DFT results

## CaSrSe$_{2}$ (No. 166), (10-17) surface, top layer half a plane of Sr, then Se, from the bulk band edges
HSE06 hybrid DFT results
electron affinity (EA): 1.67 eV

## Au$_{2}$Ni$_{4}$Si$_{7}$ (No. 12), (010) surface, top layer Au2Ni4Si7, then Au2Ni4Si7
r2SCAN meta-GGA results
tensile surface stress τ averaged over in-plane directions: 1.7 N/m